First-principles data

Task: estimate the PBEsol ΔSCF on r²SCAN+rVV10 geometries result for an I atom (bonded to Ti, and to 2 Mo of the surface; one of 2 alike) of intact adsorbed TiI4 on bare (110)-oriented molybdenum surface (adsorbate coverage of 0.89 per nm²) (remark: not checked against measurements; partly dissociated, with a bond stretched by over 18%; at best metastable, as a reacted form is lower).
Answer: core-level I 3d5/2 binding-energy shift (relative to I bonded to Ti in gaseous titanium tetraiodide, after adding the adsorbate-free surface's work function) -1.19 eV